Computed values

With GGA-PBEsol, we obtain for hexagonal Ca-Cu compound CaCu₅ (P6/mmm) (at the lattice parameters of CaPd₅) (remark: doubtful) a ρph(300 K) along c of 6.990 μΩ cm. With r2SCAN meta-GGA, we obtain for hexagonal Ag2O (P-3m1) a ρph(300 K) along c of 36.89 μΩ cm, an electron-phonon coupling strength λ of 0.485 and an electron MFP at 300 K of 3.538 nm.